Simulation summary

Task: estimate the r2SCAN result for a F-for-As substitution (F_As) in GaAs (μ_tot(q = +2) = 0 μB, μ_tot(q = +1) = 1 μB) (remark: one charge is never the lowest (negative U)).
Answer: mass-weighted lattice relaxation ΔQ between the +2 and +1 charge states 5.01 amu^½ Å and largest atom displacement on changing charge state, +2/+1 0.53 Å

Task: estimate the HISS result for a Tc-for-Al substitution (Tc_Al) in AlN (spin-polarized, total moment 0 μB at charge state 0 and 1 μB at charge state -1, not the lowest-energy structure but a metastable one at charge state -1).
Answer: mass-weighted lattice relaxation ΔQ between the 0 and -1 charge states 1.13 amu^½ Å and largest atom displacement on changing charge state, 0/-1 0.15 Å